W2SSe3 (P3m1), Sb substituting for W (site 4 of 4), 1 in 12
functional: r2SCAN
remark: doubtful: it includes the strain energy of another functional's geometry
substitution energy: 4.84 eV

Sb2SeTe2 (C2/m), sheet, 2 layers
functional: rev-vdW-DF2
mean distance to the nearest neighbour: 2.925 Å
height between the outermost atoms: 17.67 Å
mean spacing of the layers: 10.07 Å

nickel cobalt sulfide (NiCo2S4) (#141), Fe on the Ni site (FeNi), 1/4 substitution
functional: r2SCAN
substitution energy: 0.90 eV

Zr6AuAg (#200), Zn on the Ag site (ZnAg), 1/4 substitution
functional: BEEF-vdW
remark: doubtful: it includes the strain energy of another functional's geometry
substitution energy: -0.55 eV